Calculated properties

orthorhombic titanium disilicide (#63), vacancy-mediated migration of Ni, on the Si site, paired with a V_Si, axes a < c < b | PBEsol on r2SCAN geometries (remark: not checked against measurements) | solute-vacancy binding energy (positive if they attract): -0.22 eV